Calculated properties

According to r2SCAN meta-GGA, the (11-20) surface of BaSn5 (P6/mmm) (8.0 Å film) has a vacuum work function of 3.67 eV.

According to DFT (PBE), the (100) surface of V2RhCoGe2 (Pmn21) (7.4 Å film) has a vacuum work function of 4.41 eV.

According to revPBE, a hexagonal molybdenum disilicide(0001) slab (11.0 Å thick layer) has a vacuum work function of 4.07 eV. When MoSi2 (I4/mmm) is measured, the work function is 4.5 eV (approximate mid-value of reported values).

At the r2SCAN meta-GGA level, the (111) surface of AuGa2 (Fm-3m) (7.0 Å film) shows a vacuum work function of 4.28 eV.

According to r2SCAN+D3(BJ), a 2D form of S1 Sn1 Te1 (P3m1) (3-layer-thick film) (remark: doubtful) has a vacuum work function of 5.02 eV.

According to DFT (PBE), the (100) surface of RuCoNiSi6 (Imm2) (5.7 Å film) has a vacuum work function of 4.81 eV.

According to DFT (PBE), a 2D form of Re1 S8 Sn2 W1 has a vacuum work function of 5.68 eV.

According to DFT (PBE), a Nb1 Si6 W2(001) slab (Fmmm) (13.7 Å thick layer) has a vacuum work function of 4.54 eV.